DFT results

According to HSE06, monoclinic Co$_4$Ru$_2$Ni$_2$Si$_3$Ge (space group Pm) has a D(E) averaged from about 0.4 eV below to about 0.4 eV above E$_F$ of 0.257 states/eV per atom, a spin polarization near the Fermi level of -3.23 % and a maximum site-projected spin moment of 1.929 Bohr magnetons. According to PBEsol, O substituting for S in RhBiS2 (space group R-3m) (1 in 14) has a D(E) averaged from about 0.4 eV below to about 0.4 eV above E$_F$ of 0.259 states/eV per atom. According to LDA, Y2AgNi3Ge4 (space group C222) has a D(E) averaged from about 0.4 eV below to about 0.4 eV above E$_F$ of 0.482 states/eV per atom. At the r2SCAN+D3(BJ)-ATM level, Hg$_{\mathrm{Zn}}$ (site 1 of 2) in tetragonal Zn$_4$Au$_5$Hf (space group P4/mmm) (1 in 16) shows a D(E) averaged from about 0.4 eV below to about 0.4 eV above E$_F$ of 0.366 states/eV per atom. According to r²SCAN, V$_{\mathrm{S}}^{0}$ (next to 4 Rh) in tetragonal NiRh$_5$S$_8$ (space group I$\bar{4}$m2) (28-atom cell) has a D(E) averaged from about 0.4 eV below to about 0.4 eV above E$_F$ of 0.591 states/eV per atom. At the AM05 level, Li$_{\mathrm{Si}}$ in L21 FeCo$_2$Si (1 in 8) shows a D(E) averaged from about 0.4 eV below to about 0.4 eV above E$_F$ of 0.878 states/eV per atom, a spin polarization near the Fermi level of -54.73 %, a net spin magnetisation per cell of 42.51 Bohr magnetons and a maximum site-projected spin moment of 2.739 Bohr magnetons. According to r²SCAN, neutral Sc on the Pb site (Sc(Pb)) in ScRuPb₂O₆ (space group P2₁/c, No. 14) (40-atom supercell) (remark: not the ground state) has a D(E) averaged from about 0.4 eV below to about 0.4 eV above E$_F$ of 0.181 states/eV per atom, a spin polarization near the Fermi level of -95.26 %, a net spin magnetisation per cell of 11 Bohr magnetons and a maximum site-projected spin moment of 1.836 Bohr magnetons. At the v2-sregTM level, Pb substituting for Sn (3-fold site) in Y3Co2Sn3 (space group P-1) (1 in 12) shows a D(E) averaged from about 0.4 eV below to about 0.4 eV above E$_F$ of 0.671 states/eV per atom. At the r2SCAN+SOC level, Nb$_{\mathrm{Ti}}$ in tetragonal Fe$_2$TiZr (space group P4/mmm) (1 in 8) shows a D(E) averaged from about 0.4 eV below to about 0.4 eV above E$_F$ of 0.646 states/eV per atom. According to r2SCAN+rVV10, trigonal HgPdLa (space group P31m) has a D(E) averaged from about 0.4 eV below to about 0.4 eV above E$_F$ of 0.657 states/eV per atom. According to MS-B86bl, a neutral Pd vacancy in PdCu2Se4 (space group Imma) (28-atom cell) has a D(E) averaged from about 0.4 eV below to about 0.4 eV above E$_F$ of 0.511 states/eV per atom. According to r²SCAN, Sc$_{\mathrm{Cu}}^{0}$ in hexagonal Al$_3$Cu$_2$Sc (space group P6/mmm) (36-atom cell) has a D(E) averaged from about 0.4 eV below to about 0.4 eV above E$_F$ of 0.378 states/eV per atom. According to HSE06, Pb substituting for Sn in SnZnCrSe4 (space group Imma) (1 in 4) (remark: doubtful: the cells may be in different spin or electronic states, so their differences needn't come from the stated change) has a D(E) averaged from about 0.4 eV below to about 0.4 eV above E$_F$ of 0.188 states/eV per atom, a spin polarization near the Fermi level of 57.29 %, a net spin magnetisation per cell of 11.98 Bohr magnetons and a maximum site-projected spin moment of 3.244 Bohr magnetons. According to BLYP, trigonal Pb$_2$Ti$_6$O (space group P$\bar{3}$m1) has a D(E) averaged from about 0.4 eV below to about 0.4 eV above E$_F$ of 1.065 states/eV per atom. At the r2SCAN+rVV10 level, Ag$_{\mathrm{Pd}}$ in trigonal PdTe$_2$ (space group P$\bar{3}$m1) (1 in 9) shows a D(E) averaged from about 0.4 eV below to about 0.4 eV above E$_F$ of 0.472 states/eV per atom. According to PBEsol, a neutral Hf vacancy in Ca2HfIr3 (space group P63/mmc) (36-atom cell) has a D(E) averaged from about 0.4 eV below to about 0.4 eV above E$_F$ of 0.694 states/eV per atom.